Computed values

Calculations on interstitial H near the interface of HfO2/SiO2 on Si(110) (2.7 Å into the amorphous SiO2 from interface 4, the lower (110) face of Si against SiO2, bonded to 1 O at charge +1, bonded to 1 H at charge -1) with HSE (remark: one site in one model; shallow levels aren't counted; the defect moves or rebonds away from this site; its depth differs with its charge) yield a stable charge with the Fermi level at the VBM of Si of 1 e and a stable charge with the Fermi level at the CBM of Si of -1 e.
With r²SCAN, we obtain for a Si dangling bond (backed by three Si, a centre of the Pb family) near the interface of SiO2 on (111) silicon (0.9 Å from interface 2 on the Si side) (remark: one site in one model; shallow levels aren't counted) a stable charge with the Fermi level at the VBM of Si of 0.00 e and a stable charge with the Fermi level at the CBM of Si of -1 e.
With TASK, we obtain for three-coordinated Si defect (2 × N, 1 × O neighbors) near the interface of Si(001) with Si4O5N2 (in the amorphous Si4O5N2, 1.9 Å away from interface 1) (remark: one site in one model; shallow levels aren't counted) a stable charge with the Fermi level at the VBM of Si of 1 e and a stable charge with the Fermi level at the CBM of Si of 0.00 e.